Calculated properties

formula, symmetry, system, functional, remark, result
tetragonal Cu2InBi2Se2O4, I4/mmm, "iron on the bismuth site, on 1 of 8 sublattice sites", r²SCAN+rVV10, -, density of electronic states g(E) within roughly 0.4 eV on either side of the Fermi level 0.229 states/eV per atom; near-EF spin polarization -1.96 %; net spin magnetic moment per cell 3.041 μB; maximum site-projected spin moment 2.607 μB
AgBC4N4, P-43m, "Cu substituting for Ag, 1 in 4", PBEsol, -, a 5.605 angstrom; ⟨d⟩ from the doped site to its 4 NNs 1.916 angstrom; per-atom volume change ΔV/V0 -4.399 %
tetragonal ScVPd14, P4/mmm, "neutral palladium vacancy (site 1 of 5), 32-atom simulation cell", r2SCAN, -, density of electronic states g(E) within roughly 0.4 eV on either side of the Fermi level 1.101 states/eV per atom; near-EF spin polarization 17.96 %; net spin magnetic moment per cell 2.377 μB; maximum site-projected spin moment 1.741 μB
orthorhombic MgH2OCl2, Pnma, -, r2SCAN, -, calculated bandgap 6.3 eV
MnFeIr2Co2Ga2, P-4m2, "Cu substituting for Mn, 1 in 4", r2SCAN, -, ΔE_sub 1.3 eV
tetragonal NbPt8 (001) surface, I4/mmm, film thickness 3.9 Å, r²SCAN+SOC, doubtful: it includes the strain energy of another functional's geometry, surface energy per unit area 2.2 J m-2
orthorhombic W2MoReS8, Imm2, "neutral molybdenum interstitial, 24-atom simulation cell", LDA, "doubtful: the cells may differ in a second way, such as a distortion that only some of them made, so their differences needn't come from the stated change", density of electronic states g(E) within roughly 0.4 eV on either side of the Fermi level 0.317 states/eV per atom
NbZnGa, P4/nmm, "(100) surface, 5.5 Å film", r²SCAN+SOC, doubtful, density of electronic states g(E) within roughly 0.2 eV on either side of the Fermi level 0.601 states/eV per atom